DFT results

According to SevenNet-l3i5 (machine-learned potential), Zn4BeS3Te2 [R3m] has a min. optical phonon freq. at Γ (imag. as negative) of 30.09 cm-1.
At the PET-MAD-S 1.6 (machine-learned potential) level, the Hf-Pt-Al compound Hf6PtAl2 [P-62m] (under 4 GPa pressure) shows a min. optical phonon freq. at Γ (imag. as negative) of 83.19 cm-1.
According to r²SCAN, RbMgAuSe2 [P2/c] (on the lattice of KMgAuSe2) has a min. optical phonon freq. at Γ (imag. as negative) of 24.06 cm-1, a direction-averaged optical dielectric constant of 4.679 and a n∞ (orientational average) of 2.163.
According to GGA-PBEsol, Be2PN3 [Cmc21] (+1.5% uniaxial strain along [001], other dimensions held) has a min. optical phonon freq. at Γ (imag. as negative) of 313.6 cm-1, a direction-averaged optical dielectric constant of 4.698 and a n∞ (orientational average) of 2.168.
At the r²SCAN+rVV10 level, MoNbSeTe3 [P3m1] (under biaxial strain of +3% in the (0001) plane, other dimensions fixed) shows a min. optical phonon freq. at Γ (imag. as negative) of 19.06 cm-1.
According to GGA-PBEsol, the tantalum niobium silicide TaNbSi4 [Cm] has a min. optical phonon freq. at Γ (imag. as negative) of 63.37 cm-1.
According to r²SCAN, open-framework Si (Si24) [Cmcm] (-1.6% uniaxial strain along [010]) has a min. optical phonon freq. at Γ (imag. as negative) of 57.74 cm-1.
At the LDA level, the cesium potassium cobalt hydride Cs2KCoH6 [Fm-3m] shows a min. optical phonon freq. at Γ (imag. as negative) of 74.12 cm-1.
According to GGA-PBEsol, CdBeSi2As4 [I-4] (-2.25% axial strain along [001] at fixed cross-section) has a min. optical phonon freq. at Γ (imag. as negative) of 67.63 cm-1.
According to HSE, the Nb-Ti-Mn compound Nb2Ti3Mn [R-3m] has a min. optical phonon freq. at Γ (imag. as negative) of 138.2 cm-1.
According to GGA-PBEsol, Sn3Si2 [Imm2] (+0.5% uniaxial strain along [010]) has a min. optical phonon freq. at Γ (imag. as negative) of 35.30 cm-1.
According to GGA-PBEsol, the Y-Zr compound YZr3 [P-6m2] has a min. optical phonon freq. at Γ (imag. as negative) of 57.13 cm-1, a ρph(300 K) in the ab plane of 66.69 μΩ cm, a c-axis resistivity due to electron-phonon scattering at 300 K of 93.38 μΩ cm, a dimensionless electron–phonon coupling λel-ph of 0.602 and an electron mean free path at 300 K of 2.902 nm.